{"formula": "Cl_Se defect in freestanding single-layer 2H-WSe₂ at +4% biaxial strain", "xc": "rev-vdW-DF2", "remark": "depends on the cell's size; a lower bound, as the guest's own compounds aren't counted; not checked against measurements", "E_form of the neutral defect, W-rich, Cl reference: Cl₂ gas [eV]": 0.19, "E_form of the neutral defect, Se-rich, Cl reference: Cl₂ gas [eV]": 0.87}
{"formula": "amorphous SiO2 with one OH group to six Si (modelled as Si36O75H6)", "case": "one NH3 molecule, at one cell's bottleneck, in a ring of 9 Si and 9 O atoms, centred 1.73 Å from the nearest atom of the undisturbed glass, closest contact H to O 1.88 Å", "xc": "transition-state theory on r2SCAN+rVV10", "remark": "not checked against measurements; the glass is a bond-switching model; uncertain by an order of magnitude or more; a real film may be far more permeable", "base-10 logarithm of the gas permeability of that cell in mol/(m·s·Pa) at 200 °C in the dilute limit": -20.0, "base-10 logarithm of the gas permeability of that cell in mol/(m·s·Pa) at 400 °C in the dilute limit": -18.9}
{"formula": "atomic Al adsorbate/Ru(0001) system", "xc": "optB88-vdW//rev-vdW-DF2", "remark": "the same calculation in rev-vdW-DF2 missed its lab check", "formation energy relative to Al(s) [eV]": -0.88}
{"formula": "bare titanium (0001) facet", "case": "etch step HF(g) → F (on 3 Ti) + H (on 3 Ti) (HF breaking its H-F bond), lateral cell area of 1.19 nm²", "xc": "RPBE//r2SCAN+rVV10", "remark": "not checked against measurements; its electronic state is in doubt; r2SCAN+rVV10's magnetism here may be an artefact", "reaction energy relative to the separated reactants [eV]": -3.14}
{"formula": "low quartz (SiO₂)", "case": "Irᵢ, charge +1, spin 1, about C2 symmetry, nucleus: O with 2 Si at 1.66 to 1.67 Å and 1 Ir at 2.08 Å, 2.08 Å from the atom with the most spin, mean of 2 alike", "xc": "DD-PBE0 on HSE06 geometries", "¹⁷O isotropic hyperfine coupling constant [MHz]": 0.23, "¹⁷O dipolar hyperfine coupling T (A∥ = a_iso + 2T) [MHz]": -0.65, "e²qQ/h for ¹⁷O [MHz]": 5.80, "spin-up minus spin-down electron count in the atom's Voronoi cell [electrons]": 0.007}
{"formula": "TiAl", "sg": "P4/mmm", "case": "free-standing 0.76 nm diameter [110] nanowire, indices of the four-atom cell, 8 atoms per repeat, as Al4Ti4", "xc": "r²SCAN", "bond deficit of the ideal cut normalised to the bulk bond count (r_cut = 3.37 Å) [%]": 33, "undercoordinated atom fraction (as cut, before relaxation) [%]": 88}
{"formula": "CdHfO₃ perovskite", "case": "space group R3c, zero stress, pseudocubic axes with a ≤ b ≤ c", "xc": "r2SCAN+rVV10", "remark": "this method missed its lab check", "soft TO mode frequency for E ∥ a [cm^-1]": 99, "frequency of the soft mode polarized along b [cm^-1]": 99, "soft-mode wavenumber along c [cm^-1]": 99, "Δε_soft/ε_ion along a": 0.13, "soft-mode share of the b-axis lattice permittivity": 0.13, "Δε_soft/ε_ion along c": 0.13}
{"formula": "Rh(CH₂CHCH₂)₃* → Rh(CH₂CHCH₂)₂(CH₂CHCH)* + H* on Al/Rh-terminated RhAl(110)", "xc": "r2SCAN+rVV10//rev-vdW-DF2", "remark": "the same calculation in rev-vdW-DF2 missed its lab check; the barrier may be too low, as DFT didn't follow the whole path", "reaction barrier measured from the adsorbed reactant [eV]": 0.59, "transition-state energy referenced to the vapor-phase reactant [eV]": -0.45}
{"formula": "amorphous indium gallium oxide with an atomic In:Ga ratio of 1:2", "case": "O atom (bonded to 1 In and 2 Ga; 3.46 Å from the defect) at an O vacancy (charge 0; the missing O was bonded to 2 In and 2 Ga; nearest metals Ga at 1.5 Å, In at 1.9 Å, In at 2.3 Å, Ga at 2.5 Å and Ga at 3.4 Å)", "xc": "r²SCAN", "remark": "not checked against measurements; a learned potential made the glass; with the core hole its sign may differ", "initial-state O 1s core-level shift (CLS) from the mean O binding energy in the defect-free film [eV]": -0.47, "initial-state O 1s core-level binding energy shift relative to the same atom in the defect-free structure [eV]": -0.07}
{"formula": "SiO₂ on Si₀.₇₅Ge₀.₂₅(001) pseudomorphic to Si", "case": "Si atom (bonded to 3 O at 1.58 to 1.63 Å and 1 F at 1.59 Å; bonded to the added F; 4.4 Å into the amorphous SiO2 from the interface) at an O vacancy with added F (charge -1; 3.8 Å into the amorphous SiO2 from the interface) in a stack", "xc": "r2SCAN ΔSCF on HSE06 geometries", "remark": "atoms' shifts narrowly missed their lab check; one small model of the interface; the alloy is an ordered stand-in; the frozen core made Si's shifts 12% too large in test molecules; includes this model's interface dipole", "EB(Si 2p) − ⟨EB⟩(Si 2p inside defect-free Si₀.₇₅Ge₀.₂₅) [eV]": 3.99}
{"formula": "cluster of 6 Cu atoms on the clean W termination of WC(0001)", "case": "most stable structure that is 3D or stands on the surface", "xc": "r2SCAN+rVV10", "minimum Cu–Cu distance within the cluster [Å]": 2.29, "nearest-neighbor distance to a surface W atom [Å]": 2.43, "total Bader charge of the cluster [e]": -1.19, "net Hirshfeld spin moment of the cluster [Bohr magnetons]": 0.0, "adhesion energy relative to the free cluster frozen in its supported geometry (positive = bound) [eV]": 12.45}
{"formula": "In-Ga-Zn oxide (amorphous, 1:2:1 metal atomic ratio)", "case": "O atom (bonded to 2 In, 1 Ga and 1 Zn; 2.82 Å from the defect) at an O vacancy holding one H (charge +1; as H on metal; the missing O was bonded to 1 In, 2 Ga and 1 Zn; nearest metals Ga at 1.8 Å, In at 2.0 Å, Ga at 2.5 Å, Zn at 2.6 Å and Ga at 3.7 Å)", "xc": "HSE06 on r2SCAN geometries", "remark": "such values missed their lab check; a learned potential made the glass; the sign means little, as η is near 1", "¹⁷O C_Q [MHz]": 3.73}
{"formula": "reaction EtCpH* → (EtCp)* + H* on Al-terminated RuAl(100)", "case": "EtCpH: 1-ethylcyclopentadiene", "xc": "rev-vdW-DF2", "remark": "this method missed its lab check", "reaction barrier measured from the adsorbed reactant [eV]": 0.63, "transition-state energy referenced to the vapor-phase reactant [eV]": -0.86}
{"formula": "the reaction Mo(CH2CHCH2)Cp(CO)2* → Mo(cyclo[CCHCHCHCH])(CH2CHCH2)(CO)2* + H* on Mo(110)", "xc": "rev-vdW-DF2", "remark": "this method puts whole depositions too far uphill", "ΔrE for separately adsorbed species [eV]": -0.68}
{"formula": "perovskite-type BaZrO₃ in which calcium replaces 2 of the barium atoms in 8 formula units", "case": "one quasi-random cell, stress-free, space group Pmm2", "xc": "r2SCAN+rVV10", "remark": "not checked against measurements", "Ba effective coordination number": 10.1, "maximum barium offset with respect to its site in the ideal structure [Å]": 0.12, "average length of the bonds to zirconium [Å]": 2.101, "shortest bond distance involving zirconium [Å]": 2.062, "Zr effective coordination number": 6, "maximum zirconium offset with respect to its site in the ideal structure [Å]": 0.07}
{"formula": "the gas-phase silylation Pt(MeCp)(CH3)3 + SiH4 → Pt(MeCp)(SiH3)(CH3)2 + CH4", "xc": "ωB97M-V on a saddle from the learned potential OrbMol-v2", "remark": "not checked against measurements; DFT didn't confirm this saddle", "saddle-point electronic energy on the singlet PES relative to the reactant asymptote [kJ mol⁻¹]": 137.5}
{"formula": "Cu₂O(100) model of the Cu native oxide, with 5.6 bridging OH sites per nm²", "case": "reaction C6H11O* + H2O → C6H12O + OH* at a full inhibitor layer of 3-hexyne (bound by hexyne + H* → C6H11*; 2.8 per nm²), 1.43 nm² slab cell, gas phase at 10 Pa", "xc": "transition-state theory on rev-vdW-DF2//r2SCAN+rVV10", "remark": "r2SCAN+rVV10 missed its lab check on layers' densities and losses; the reference surface relaxed to a lower form", "log10 of the reverse rate constant in s⁻¹ at 250 °C": 11.0, "log10 of the reactive sticking probability at 250 °C": -8.6}
{"formula": "AlH₃(ads) on Co(0001)", "xc": "detailed balance with unit sticking on RPBE//rev-vdW-DF2", "remark": "the same calculation in rev-vdW-DF2 missed its lab check on binding energies; some starts fell apart, so it may be short-lived", "lg(k_des/s⁻¹) at T = 200 °C": -0.4, "lg(k_des/s⁻¹) at T = 300 °C": 2.5, "lg(k_des/s⁻¹) at T = 400 °C": 4.5}
{"formula": "elementary step CH₃NC(CH₃)NCH₂* + O* → CH₃NC(CH₃)NCH* + OH* on Ni(111)", "xc": "rev-vdW-DF2", "remark": "this method missed its lab check", "activation energy Ea (reference: reactants adsorbed separately) [eV]": 1.24}
{"formula": "isolated Ca⁰–Br⁰ atom pair", "case": "lowest state found, E(AB) − E(A) − E(B)", "xc": "scalar-relativistic CCSD(T)", "remark": "not checked against measurements", "interaction energy ΔE_int at 0.4 Å [eV]": 2492.2, "interaction energy ΔE_int at 0.45 Å [eV]": 1768.7, "interaction energy ΔE_int at 0.5 Å [eV]": 1275.2, "interaction energy ΔE_int at 0.6 Å [eV]": 721.9, "interaction energy ΔE_int at 0.7 Å [eV]": 448.3, "interaction energy ΔE_int at 0.8 Å [eV]": 293.3}
{"formula": "surface reaction Al(Me-amd)(C₂H₅)(ads) → Al(Me-amd)(ads) + C₂H₅(ads) on IrAl(110) (Al/Ir termination)", "case": "Me-amd: N,N'-dimethylacetamidinate", "xc": "harmonic transition-state theory on RPBE//rev-vdW-DF2", "remark": "an earlier saddle may be higher", "log10(k1/s⁻¹), forward step, T = 200 °C": 13.0, "log10(k1/s⁻¹), forward step, T = 300 °C": 13.1, "log10(k1/s⁻¹), forward step, T = 400 °C": 13.1, "lg(k_rev/s⁻¹) at 300 °C, site-normalised, unit coverages": 2.2}
{"formula": "isolated Rb⁰–Au⁰ atom pair", "case": "lowest-lying state found, central collision (b = 0), energy in the centre-of-mass frame", "xc": "scalar-relativistic LDA", "remark": "not checked against measurements", "closest-approach distance at 1000 eV [Å]": 0.712, "closest-approach distance at 3000 eV [Å]": 0.520}
{"formula": "otherwise Cl-covered Si(001)-2×1", "case": "reaction GeH3CH3(g) → GeH2CH3* + H* (dissociative adsorption) at the two atoms of one dimer (bare Si and bare Si), 2.36 nm² cell", "xc": "HSE06-D3(BJ)//r2SCAN+rVV10", "remark": "r2SCAN+rVV10 missed its lab check on barriers", "activation energy from the adsorbed state [eV]": 0.28, "ETS − E(separated reactants) [eV]": -0.69, "backward reaction barrier [eV]": 2.07}
{"formula": "amorphous Zr2Al2O7", "case": "reaction Al-O + NH3 → Al-NH2 + H-O of one molecule with one Al-O bond, at one 1.79 Å bond picked for a low product, with the attacked Al bonded to 4 O, and the leaving O to 2 Al and 1 Zr at angles of 112° and 135° to the bond", "xc": "r2SCAN+rVV10", "remark": "barely checked against measurements; a learned potential made the glass; other bonds change too; probably about 0.2 eV too low, to judge by coupled cluster on molecules; the search is unsure in glasses with a metal; the attacked bond doesn't fully break", "TS energy (relative to the isolated molecule and bare glass) [eV]": 1.93}